First-principles data

- Sc/BP (110) Schottky contact: r2SCAN with HSE06 band edges (remark: this method failed a lab check: a barrier's change between two contacts on one III–V crystal; this method failed a lab check: a barrier's change between two nitrides or other such compounds on Si or Ge) Schottky barrier to the conduction band 1.27 eV, Schottky barrier to the valence band 0.67 eV
- amorphous Al0.5Y0.5O0.91N0.39/GaN: r2SCAN with hybrid band edges (remark: a learned potential made the glass; this method failed a lab check: barrier for electrons) conduction-edge offset (insulator relative to the semiconductor) 1.515 eV
- P42/mnm RuO2 (101)/Pnma TaVO5 (100) interface: r2SCAN+rVV10 with HSE06 band edges (remark: this method failed a lab check: a barrier's change between two metals on one substrate) Schottky barrier to the conduction band 0.03 eV, Schottky barrier to the valence band 3.47 eV
- Pm-3m MgAu(110) on Cm InGa3N4(010) [wurtzite (11-20)]: r2SCAN+rVV10 with HSE06 band edges (remark: this method failed a lab check: a barrier's change between two metals on one substrate) Schottky barrier to the conduction band 0.87 eV, Schottky barrier to the valence band 1.32 eV